Computed values

Compound & Space group & Case & Functional & Remark & Result \\
\hline
Hf$_{3}$Ti$_{2}$NbCoSb$_{2}$ & Amm2 & - & optB88-vdW & - & DOS near E$_{F}$ (about ±0.4 eV) 0.809 states/eV per atom; E$_{mix}$ (ref. Hf$_{3}$Ti$_{3}$CoSb$_{2}$ and Hf$_{3}$Nb$_{3}$CoSb$_{2}$, both P$\bar{6}$2m) -5.228 meV per atom \\
MgTi$_{2}$Pd$_{9}$ & P4/mmm & - & TASK & - & DOS near E$_{F}$ (about ±0.4 eV) 0.525 states/eV per atom \\
Sc$_{3}$Cu$_{2}$Zn & P4/mmm & Sn-on-Zn substitution (SnZn), 1 of 4 replaced & PBEsol & - & DOS near E$_{F}$ (about ±0.4 eV) 0.827 states/eV per atom \\
B20 NiSi & P213 & Ru substituting for Si, 1 in 16 & LDA & - & DOS near E$_{F}$ (about ±0.4 eV) 0.371 states/eV per atom \\
Sr2Ir3CuGa4 & P-4m2 & - & BEEF-vdW & - & DOS near E$_{F}$ (about ±0.4 eV) 0.464 states/eV per atom \\
Y$_{8}$C$_{3}$NSe$_{4}$ & R$\bar{3}$m & Zr-on-Y substitution (ZrY) (next to 2 C and 1 N), 3.12% Zr substitution & r²SCAN+SOC & - & DOS near E$_{F}$ (about ±0.4 eV) 0.194 states/eV per atom \\
cubic TaC & - & Rh-on-Ta substitution (RhTa), 1 of 16 replaced & r²SCAN+SOC & - & DOS near E$_{F}$ (about ±0.4 eV) 0.341 states/eV per atom \\
Ti2C & Fd-3m & - & optB88-vdW & - & DOS near E$_{F}$ (about ±0.4 eV) 0.564 states/eV per atom \\
Ti$_{4}$RuNi$_{3}$Si$_{4}$ & Pm & - & PBEsol & - & DOS near E$_{F}$ (about ±0.4 eV) 0.693 states/eV per atom \\
Ca$_{6}$NiAs$_{2}$ & P$\bar{6}$2m & neutral Ca monovacancy (VCa) (11-fold site), 27-atom simulation cell & PBEsol & - & DOS near E$_{F}$ (about ±0.4 eV) 0.566 states/eV per atom; spin polarization near E$_{F}$ -1.14 %; cell spin magnetic moment 1.483 μB; max. atomic spin moment m$_{s}$ 0.056 μB \\
Ta$_{2}$Pt$_{9}$Al & P4/mmm & - & PBEsol & - & DOS near E$_{F}$ (about ±0.4 eV) 0.643 states/eV per atom \\
Y$_{6}$BiSe$_{5}$ & C2/m & Cl-on-Se substitution (ClSe) (site 2 of 3), 1 of 15 replaced & r2SCAN & - & DOS near E$_{F}$ (about ±0.4 eV) 0.445 states/eV per atom \\
Pd$_{5}$Au$_{2}$Cu & I4/mmm & Pt-on-Pd substitution (PtPd) (next to 4 Au and 8 Pd), 1 of 20 replaced & r2SCAN & - & DOS near E$_{F}$ (about ±0.4 eV) 0.960 states/eV per atom \\
YCo$_{2}$Ga$_{2}$ & I4/mmm & - & r2SCAN & - & DOS near E$_{F}$ (about ±0.4 eV) 0.594 states/eV per atom \\
Rh2Te & P31m & neutral Te vacancy (site 2 of 2), 27-atom cell & HSE06 & - & DOS near E$_{F}$ (about ±0.4 eV) 0.545 states/eV per atom \\
HgPo & Fm$\bar{3}$m & - & HSE06 & - & DOS near E$_{F}$ (about ±0.4 eV) 0.478 states/eV per atom \\
Ag$_{5}$Cu$_{4}$ & P31m & neutral Cu-on-Ag antisite (CuAg) (next to 6 Ag and 6 Cu), 27-atom simulation cell & HSE06 & doubtful & DOS near E$_{F}$ (about ±0.4 eV) 0.256 states/eV per atom \\
BaYP$_{2}$O$_{8}$ & P$\bar{3}$m1 & Cl-on-O substitution (ClO) (1-fold site), 1 of 24 replaced & LDA & - & DOS near E$_{F}$ (about ±0.4 eV) 0.656 states/eV per atom \\
SnZnCrSe$_{4}$ & Imma & Pb-on-Sn substitution (PbSn), 1 of 4 replaced & LDA & - & DOS near E$_{F}$ (about ±0.4 eV) 0.309 states/eV per atom; spin polarization near E$_{F}$ 35.06 %; cell spin magnetic moment 11.9 μB; max. atomic spin moment m$_{s}$ 3.368 μB \\
tetragonal Ba$_{2}$CaReO$_{6}$ & - & - & PBEsol & - & DOS near E$_{F}$ (about ±0.4 eV) 0.437 states/eV per atom \\
TaW$_{3}$N$_{4}$ & Pmm2 & neutral H at an interstitial site (H$_{i}$), 32-atom simulation cell & PBEsol & - & DOS near E$_{F}$ (about ±0.4 eV) 0.413 states/eV per atom \\
LaYSeS & R3m & Hf substituting for Y, 1 in 7 & GAM & - & DOS near E$_{F}$ (about ±0.4 eV) 0.728 states/eV per atom \\
Pb$_{2}$RuBiO$_{6}$ & P2$_{1}$/c & - & vdW-DF2 & not the ground state & DOS near E$_{F}$ (about ±0.4 eV) 0.248 states/eV per atom; spin polarization near E$_{F}$ 16.84 %; max. atomic spin moment m$_{s}$ 1.855 μB \\
MgPd4Sb & C2/m & - & optB88-vdW & - & DOS near E$_{F}$ (about ±0.4 eV) 0.385 states/eV per atom \\